Computed values

ordered Sn2Se1.5S1.5 (P2/m) by LDA -> near-Fermi-level density of states (DOS, window half-width ≈ 0.4 eV) 0.372 states/eV per atom, highest zone-center phonon frequency of the computed cell 259.9 cm⁻¹
Y3MgPt4Sb4 (P-43m) by r²SCAN -> near-Fermi-level density of states (DOS, window half-width ≈ 0.4 eV) 0.275 states/eV per atom, Voigt–Reuss–Hill shear modulus 47.83 GPa, E_VRH 124.6 GPa, highest zone-center phonon frequency of the computed cell 222.6 cm⁻¹, formation energy referenced to the F-43m phases of MgPtSb and YPtSb 27.43 meV atom⁻¹, Poisson's ratio (Hill) 0.303